Simulation summary

With GGA-PBEsol, we obtain for the (11-20) face of C2TaTi in R-3m (4.6 Å thick film) a surface energy per unit area of 4.01 J m-2.
Calculations on the (11-20) face of rhombohedral NaNbO3 in R3c (11.0 Å thick film) with GGA-PBEsol yield an electron affinity χ of 3.96 eV.